Computed values

At the HSEsol level, In$_3$GaAs$_4$ (space group P$\bar{4}$m2, tetragonal) shows a cell volume per atom of 26 A^3/atom.
At the r²SCAN level, Ru$_3$Zn (space group I4/mmm, tetragonal) shows a density of 11.34 g/cm3, a mean distance to the closest neighbouring atom of 2.602 angstrom, an a-axis length of 3.680 angstrom, a cell length c of 7.968 angstrom and an average nearest-neighbor distance at the 12-coordinate Ru site of 2.675 angstrom.
According to BEEF-vdW, In$_4$AlSb$_5$ (space group R3m, rhombohedral) has a cell volume per atom of 36 A^3/atom.
According to HSE06+D3, O1-NiO2 (space group P-3m1) (+0.8% uniaxial strain along [1-100]) (remark: doubtful: two programs disagree under rVV10) has a cell length c of 4.581 angstrom.
According to HSE, CdHfAs2 (space group R-3m) has a mean density of states in a window of roughly ±0.2 eV centred on E$_F$ of 0.139 states/eV per atom.
According to GGA-PBEsol, Ca$_3$Pb$_6$BiSb$_2$ (space group C2/m, monoclinic) has a density of 8.814 g/cm3, a mean distance to the closest neighbouring atom of 3.314 angstrom, an a-axis length of 12.22 angstrom, a unit-cell parameter b of 6.649 angstrom, a cell length c of 8.450 angstrom and a β (conventional cell) of 94.54 degrees.
At the GGA-PBEsol level, TaO (space group R-3m) (at 16 GPa) (remark: without LO-TO splitting) shows a maximum zone-center phonon frequency (no LO-TO splitting) of 407 cm-1.
According to GGA-PBEsol, Sr2OPo (space group P4/nmm) (+3% shear strain between [001] and [110]) has an E$_{strained}$ − E$_{unstrained}$ of 1.124 meV atom⁻¹ and a shear stress component of 0.444 GPa.
According to DFT-LDA, ordered Ti0.5Hf0.5Ga3 (space group P4/mmm) (remark: doubtful) has a mean density of states in a window of roughly ±0.2 eV centred on E$_F$ of 0.519 states/eV per atom.
According to mBEEF, Sc$_2$H$_2$O$_2$SeS (space group Pm, monoclinic) (remark: doubtful: it includes the strain energy of another functional's geometry) has a formation energy from the elements of -2.1 eV/atom.
According to GGA-PBEsol, CdV$_2$Te$_4$ (space group C2/m, monoclinic) (on the lattice of MgV2Te4) has a frequency of the lowest Γ-point optical mode (negative values denote imaginary frequencies) of 56.93 cm-1.
At the GGA-PBEsol level, ScZrN (space group P$\bar{6}$m2, hexagonal) (-1.5% biaxial strain in the (11-20) plane) shows a calculated band gap of 0.0 eV.
According to HISS, Ti$_2$WB$_6$ (space group R$\bar{3}$m, rhombohedral) has a cell volume per atom of 8 A^3/atom.
According to GGA-PBEsol, ReB2-type ruthenium diboride has a frequency of the lowest Γ-point optical mode (negative values denote imaginary frequencies) of 179.7 cm-1.
At the HSE level, SrPbCu$_2$O$_2$S$_2$ (space group P3m1, trigonal) (remark: doubtful: it includes the strain energy of another functional's geometry) shows a formation energy from the elements of -0.9 eV/atom.
According to HSE, CuTl$_3$P$_2$Te$_2$ (space group P$\bar{4}$m2, tetragonal) (on the lattice of CuIn3P2Te2) (remark: doubtful: the k-points may have missed a band edge, or a crossing of bands) has a calculated min. direct gap of 0.151 eV.
According to r²SCAN, GdMoN$_3$ (space group Cmcm, orthorhombic) (remark: doubtful) has a hole eff. mass (directional harmonic avg.) of 0.778 m₀.
According to DFT-LDA, Ta$_6$MoRh (space group Cmmm, orthorhombic) has a mean density of states in a window of roughly ±0.2 eV centred on E$_F$ of 0.624 states/eV per atom.
According to DFT-LDA, InGaAsSb (space group P4mm, tetragonal) (+0.75% biaxial strain in the (001) plane) has a mean density of states in a window of roughly ±0.2 eV centred on E$_F$ of 0.376 states/eV per atom, an average Fermi velocity of 7.960 10⁵ m/s, an E$_{strained}$ − E$_{unstrained}$ of 0.819 meV atom⁻¹ and a mean in-plane normal stress in the tension-positive convention of 0.748 GPa.
At the PET-OMAD-S (machine-learned potential) level, K$_2$CdCl$_4$ (space group C2/m, monoclinic) shows a θ$_D$ from the mean sound velocity of 191.2 K.
At the HISS+SOC level, Ge$_4$SiC$_3$ (space group P3m1, trigonal) shows a cell volume per atom of 15 A^3/atom.
At the PET-OMat-S (machine-learned potential) level, Cd$_4$Pb$_2$SSe$_5$ (space group P3m1, trigonal) (remark: without LO-TO splitting) shows a maximum zone-center phonon frequency (no LO-TO splitting) of 199 cm-1.
At the DD-RSH-CAM level, Cs$_2$CdO$_2$ (space group I4/mmm, tetragonal) (on the lattice of Rb2CdO2) shows a calculated band gap of 4.4 eV.
According to r²SCAN, Sr$_2$TaNO$_3$ (space group Cmcm, orthorhombic) (-3.6% biaxial strain in the (010) plane) has an a-axis length of 12.05 angstrom, a unit-cell parameter b of 5.946 angstrom, a cell length c of 5.513 angstrom, a density of 7.031 g/cm3, a mean distance to the closest neighbouring atom of 2.099 angstrom and a minimum distance from Sr to its nearest neighbors of 2.355 angstrom.
According to DFT-LDA, VSb$_2$ (vanadium diantimonide) (space group I4/mcm, tetragonal) (-3% biaxial strain in the (110) plane) (remark: without LO-TO splitting) has a maximum zone-center phonon frequency (no LO-TO splitting) of 280 cm-1.
According to GGA-PBEsol, KSeO$_2$F (potassium fluoroselenite) (space group P2$_1$/m, monoclinic) has an a-axis length of 4.463 angstrom, a unit-cell parameter b of 6.043 angstrom, a cell length c of 7.136 angstrom, a density of 3.067 g/cm3, a mean distance to the closest neighbouring atom of 1.937 angstrom and a β (conventional cell) of 108.0 degrees.
At the BEEF-vdW level, LiIrTe$_2$ (space group P$\bar{3}$m1, trigonal) shows a frequency of the lowest Γ-point optical mode (negative values denote imaginary frequencies) of 138.4 cm-1.
At the AM05 level, Mg$_5$ZnS$_2$Te$_4$ (space group P3m1, trigonal) (+2.4% biaxial strain in the (0001) plane) shows a cell volume per atom of 30 A^3/atom.
According to mTASK, NaLiSnF$_6$ (space group P312, trigonal) (on the lattice of NaLiTiF6) has a calculated min. direct gap of 8.686 eV.
At the r²SCAN level, Zn4AsPN6 (space group Cm) (-1% biaxial strain in the (010) plane) shows a cell volume per atom of 11 A^3/atom.
At the HSE06+BSE level, CaIn2TiO6 (space group R3) (at 6 GPa) (remark: doubtful: the reference from which the result counts may be unsound) shows an E$_b$ (lowest direct exciton) of 0.517 eV.
At the r²SCAN level, Nb3Zn (space group Pm-3m) (on the lattice of Zr3Zn) (remark: without LO-TO splitting) shows a maximum zone-center phonon frequency (no LO-TO splitting) of 157 cm-1.